RPBE//PBE0-D3(BJ) gives the gas-phase reaction Co(acac)2 → Co(acac)(CH3) + CH3C(O)CHCO (acac: acetylacetonate) (remark: the same calculation in ωB97M-V missed its lab check on main-group barriers; the saddle lies below the separated products; a bond opens before this saddle, over an unknown barrier) a ΔH‡ at 298 K for one step of 206.6 kJ mol⁻¹.
CCSD(T)//PBE0-D3(BJ) gives the gas-phase reaction Al(iBu)3 → AlH(iBu)2 + Me2C=CH2 (remark: the same calculation in ωB97M-V missed its lab check) an enthalpy of activation, ΔH‡, at T = 298 K for one step of 109.7 kJ mol⁻¹.
ωB97M(2)//PBE0-D3(BJ) gives the gas-phase reaction HfCl3(StBu) → HfCl3(SH) + Me2C=CH2 (remark: not checked against measurements) an enthalpy of activation, ΔH‡, at T = 298 K for one step of 170.9 kJ mol⁻¹.
PBE0-D3(BJ) gives the gas-phase reaction SiH2Me2 + NH3 → SiH2Me(NH2) + CH4 (remark: not checked against measurements; the barrier from the reactants' complex may be much higher) an enthalpy of activation at 298 K (one step, relative to separated reactants) of 193.7 kJ mol⁻¹ and an entropy of activation at 298 K and 1 bar (elementary step, from separated reactants) of -134 J/(mol K).
ωB97M(2)//PBE0-D3(BJ) gives the gas-phase reaction ZrCp2(OiPr)2 → ZrCp2(OH)(OiPr) + propene (remark: not checked against measurements) an enthalpy of activation, ΔH‡, at T = 298 K for one step of 262.1 kJ mol⁻¹.
r²SCAN-D4//ωB97X-D3(BJ) predicts that the gas-phase oxidative addition Ru(tmm)(CO)2 + Si2H6 → Ru(SiH3)2(tmm)(CO)2 (tmm: trimethylenemethane) (remark: the same calculation in ωB97M-V missed its lab check on activation energies) has an enthalpy of activation at 298 K (singlet pathway, from separated reactants) of -26.2 kJ mol⁻¹.
PBE0-D3(BJ)//ωB97X-D3(BJ) gives the gas-phase reaction Ru(C2H5)Cp(CO) + Si(OH)3(Si(OH)3) → Ru(Si(OH)3)2(C2H5)Cp(CO) (second reactant: a molecular model of an oxygen vacancy, which is an Si-Si bond; surface modeled: silica) (remark: not checked against measurements) an enthalpy of activation at 298 K (singlet pathway, from separated reactants) of 64.0 kJ mol⁻¹.
r²SCAN-D4//ωB97X-D3(BJ) gives the protonolysis reaction SiHCl3(g) + CH3OH(g) → SiCl3OCH3(g) + H2(g) (remark: the same calculation in ωB97M-V missed its lab check on activation energies) an enthalpy of activation at 298 K (singlet pathway, from separated reactants) of 100.6 kJ mol⁻¹.
ωB97M-V//ωB97X-D3(BJ) gives AlH(CH3)2 + SiCl4 → AlH(CH3)Cl + SiCl3CH3 (gas-phase ligand exchange) (remark: not checked against measurements) an enthalpy of activation at 298 K (singlet pathway, from separated reactants) of 76.2 kJ mol⁻¹.
ωB97M-V//ωB97X-D3(BJ) predicts that the gas-phase ligand exchange Ru(acac)2(CO)2 + Si2H6 → RuH(acac)(CO)2 + CH3C(O)CHC(CH3)OSiH2SiH3 (acac: acetylacetonate) (remark: not checked against measurements; part of the path wasn't followed, so the barrier may be higher) has an enthalpy of activation at 298 K (singlet pathway, from separated reactants) of 100.9 kJ mol⁻¹.
ωB97M-V//ωB97X-D3(BJ) predicts that the gas-phase ligand exchange Pt(CH3)2(cod) + SiH2Cl2 → Pt(CH3)(cod)Cl + SiH2ClCH3 (cod: 1,5-cyclooctadiene) (remark: not checked against measurements; part of the path wasn't followed, so the barrier may be higher) has an enthalpy of activation at 298 K (singlet pathway, from separated reactants) of 110.5 kJ mol⁻¹.
PBE0-D3(BJ) predicts that the gas-phase reaction GaH2(iPr) → GaH + C3H8 (remark: not checked against measurements) has an enthalpy of activation, ΔH‡, at T = 298 K for one step of 208.1 kJ mol⁻¹ and a ΔS‡ (298 K, 1 bar), one step of -9 J/(mol K).
r²SCAN-D4//PBE0-D3(BJ) gives the gas-phase reaction Nb(NtBu)H(NEt2)2 → Nb(NtBu)(NEt2) + HNEt2 (remark: not checked against measurements; the saddle lies below the separated products; the products need a change of spin) an enthalpy of activation, ΔH‡, at T = 298 K for one step of 215.1 kJ mol⁻¹.
CCSD(T)//PBE0-D3(BJ) predicts that the gas-phase reaction Mg(NMe2)2 → MgH(NMe2) + MeN=CH2 (remark: not checked against measurements; the saddle lies below the separated products) has an enthalpy of activation, ΔH‡, at T = 298 K for one step of 123.5 kJ mol⁻¹.
CCSD(T)//PBE0-D3(BJ) predicts that the gas-phase reaction Zr(MeCp)2Me(OMe) → Zr(MeCp)2HMe + HCHO (remark: not checked against measurements; the saddle lies below the separated products) has an enthalpy of activation, ΔH‡, at T = 298 K for one step of 229.6 kJ mol⁻¹.
ωB97M-V//PBE0-D3(BJ) predicts that the gas-phase reaction SnEt4 + H2S → SnEt3(SH) + C2H6 (remark: not checked against measurements; the barrier from the reactants' complex may be much higher) has an enthalpy of activation at 298 K (one step, relative to separated reactants) of 137.7 kJ mol⁻¹, a one-step Gibbs free energy barrier at 298 K and 1 bar relative to the separated reactants of 183 kJ mol⁻¹, a one-step Gibbs free energy barrier at 500 K and 1 bar relative to the separated reactants of 213 kJ mol⁻¹ and a one-step Gibbs free energy barrier at 700 K and 1 bar relative to the separated reactants of 243 kJ mol⁻¹.
ωB97M-V//PBE0-D3(BJ) gives the gas-phase reaction SiCl4 + HF → SiFCl3 + HCl (remark: not checked against measurements; the barrier from the reactants' complex may be much higher) an enthalpy of activation at 298 K (one step, relative to separated reactants) of 119.3 kJ mol⁻¹, a one-step Gibbs free energy barrier at 298 K and 1 bar relative to the separated reactants of 156 kJ mol⁻¹, a one-step Gibbs free energy barrier at 500 K and 1 bar relative to the separated reactants of 183 kJ mol⁻¹ and a one-step Gibbs free energy barrier at 700 K and 1 bar relative to the separated reactants of 209 kJ mol⁻¹.
PBE0-D3(BJ) gives the gas-phase reaction Be(OiPr)2 → BeH(OiPr) + Me2CO (remark: not checked against measurements; the saddle lies below the separated products) an enthalpy of activation, ΔH‡, at T = 298 K for one step of 159.2 kJ mol⁻¹ and a ΔS‡ (298 K, 1 bar), one step of -6 J/(mol K).
PW6B95-D3(BJ)//ωB97X-D3(BJ) predicts that the protonolysis reaction RhF6(g) + N2H4(g) → Rh(NH2NH)F5(g) + HF(g) (remark: the same calculation in ωB97M-V missed its lab check on activation energies) has an enthalpic barrier on the quartet potential energy surface at 298 K with respect to infinitely separated reactants of -185.3 kJ mol⁻¹.
CCSD(T)//PBE0-D3(BJ) gives the gas-phase reaction Ca(dmap)2 + H2O → Ca(OH)(dmap) + Hdmap (dmap: 1-dimethylamino-2-propoxo) (remark: not checked against measurements; the saddle lies below the separated products; the reactants first form a complex; the barrier from the reactants' complex may be much higher) an enthalpy of activation at 298 K (one step, relative to separated reactants) of -96.4 kJ mol⁻¹.
CCSD(T)//ωB97X-D3(BJ) gives the bimolecular oxidative-addition reaction between IrH(CO)3(g) and H2(g) producing IrH3(CO)3(g) (remark: the same calculation in ωB97M-V missed its lab check on activation energies; its basis overbinds saddles with such heavy atoms, so the barrier is probably too low) an enthalpy of activation at 298 K (singlet pathway, from separated reactants) of 3.9 kJ mol⁻¹.
PW6B95-D3(BJ)//ωB97X-D3(BJ) gives the protonolysis reaction RhCl(CO)2(g) + H2O2(g) → Rh(OOH)(CO)2(g) + HCl(g) (remark: the same calculation in ωB97M-V missed its lab check on activation energies; the saddle lies below the separated products) an enthalpy of activation at 298 K (singlet pathway, from separated reactants) of 13.2 kJ mol⁻¹.
r²SCAN-D4//PBE0-D3(BJ) predicts that the gas-phase reaction La(iPrCp)3 + H2O → La(iPrCp)2(OH) + iPrCpH (remark: not checked against measurements; the saddle lies below the separated products; the barrier from the reactants' complex may be much higher) has an enthalpy of activation at 298 K (one step, relative to separated reactants) of 11.7 kJ mol⁻¹.
ωB97M-V//PBE0-D3(BJ) predicts that the gas-phase reaction NiBr2 + NH3 → NiBr(NH2) + HBr (remark: not checked against measurements; the saddle lies below the separated products; the barrier from the reactants' complex may be much higher) has an enthalpy of activation at 298 K (one step, relative to separated reactants) of 89.6 kJ mol⁻¹, a one-step Gibbs free energy barrier at 298 K and 1 bar relative to the separated reactants of 124 kJ mol⁻¹, a one-step Gibbs free energy barrier at 500 K and 1 bar relative to the separated reactants of 149 kJ mol⁻¹ and a one-step Gibbs free energy barrier at 700 K and 1 bar relative to the separated reactants of 173 kJ mol⁻¹.